Task: estimate the GGA-PBEsol result for Mg3RhGa2 (space group Immm) (+2% [100] uniaxial strain).
Answer: frequency of the lowest Γ-point optical mode (negative values denote imaginary frequencies) 78.62 1/cm

Task: estimate the PET-OMAD-S (machine-learned potential) result for SrMg5As4 (space group P-3m1).
Answer: ΔEf -0.78 eV/atom